Simulation summary

r²SCAN predicts that In3GaP2As2 in R3m has a bulk modulus of 66 GPa.
HSE06@PBE predicts that Ge2SiN4 in I-42d has a theoretical band gap of 4.11 eV.